Computed values

formula	space group	case	theory	surface formation energy [J m-2]
orthorhombic ZrSn₂O₆	Pbcn, no. 60	(010) face	r²SCAN	1.5
trigonal La₂GdO₃	P-3m1, no. 164	(10-12) face	r²SCAN	0.9
hexagonal Rh₂Sn₃	P6₃/mmc, no. 194	(10-10) face	r²SCAN	1.0
CuHgTe2	I-42d	(211) surface	r²SCAN+rVV10	0.4
Nb7Rh6	R-3m	(02-21) surface	r²SCAN	2.5
triclinic Sr₈Ta₁₅PO₄₈	P1, no. 1	(001) face	r²SCAN	1.2
orthorhombic CdFeO₃	Pnma, no. 62	(001) face	r²SCAN	0.9
tetragonal CaMg₈Hg₃Zn₄S₁₆	I-4m2, no. 119	(116) face	r²SCAN	0.7